Ni3In2S2 shandite, after r2SCAN structural relaxation; PBEsol + Boltzmann transport with a constant mean free path (remark: the same calculation in r2SCAN missed its lab check; so anisotropic that a polycrystal's value can lie far from the mean); 295 K ordinary Hall coeff. (low field, B along a, − for electrons, + for holes): -1.34 ×10⁻¹⁰ m³/C; weak-field ordinary Hall constant at 295 K for a c-axis field (positive if hole-like): 3.78 ×10⁻¹⁰ m³/C; ordinary R_H at 295 K (low-field limit, directional average, negative if electron-like): 0.364 ×10⁻¹⁰ m³/C